DFT results

crystal; symmetry; system; theory; remark; result
Ca2(Se2O5)(SeO3); P-1; Ca vacancy, 2i site at (0.26, 0.54, 0.65), under the growth conditions most favorable for the defect; r2SCAN with HSE06 band edges; further charges may be stable; formation energy (EF = Eg/2) 1.41 eV
SnSiSe3; P21/c; Se self-interstitial; r2SCAN+rVV10 with HSE06 band edges; -; "ε(2+/+) − Ev 0.40 eV; Ec − ε(2+/+) 1.81 eV; ε(+/0) − Ev 0.52 eV; Ec − ε(+/0) 1.69 eV; ε(0/2-) − Ev 0.92 eV; Ec − ε(0/2-) 1.29 eV"
ZrCr2; Cmcm; (010) surface, ending in Cr over 2 Zr; r2SCAN; -; γ_surf 1.90 J m⁻²
wurtzite GaN; -; vacancy-mediated N self-diffusion, q = +3; CCSD(T) embedded in RPA+; not checked against measurements; migration barrier for a second-nearest-neighbor hop of 3.18 Å 2.56 eV
Ca3SeS2; P-3m1; F at the Se position; r2SCAN with HSE06 band edges; -; "ε(+/0) − Ev 3.06 eV; Ec − ε(+/0) 0.05 eV"
ScBi2; I4/mmm; -; r2SCAN+rVV10; -; V/N 27.7 Å³/atom
TaBO4; I41/amd; (101) surface, ending in BO over O, from the bulk band edges; HSE06; -; valence band maximum below the vacuum level 8.18 eV
BaCa2Ge3O9; P-1; (01-1)-oriented surface, 2 O termination above CaO, from the bulk band edges; HSE06; -; valence band maximum below the vacuum level 7.76 eV